When a surface Si atom (bonded to 3 Si, and to F of the adsorbate; 2.9 Å below the adsorbate-free surface's top heavy atom; one of 2 alike) beside reacted ClF3 (split into Cl (on Si) and 3 × F (on Si)) on silicon (100) surface (2×1) whose dimers each carry one hydrogen atom and one NH$_2$ group, with all the groups on the same side of the row (at a coverage of 0.85/nm²) is calculated with r2SCAN on r2SCAN+rVV10 geometries (remark: other products may be lower), the ground-state Bader charge of Si is 0.69 e and the Q$_{Bader}$ of Si (final state, incl. core-hole charge) is -0.35 e.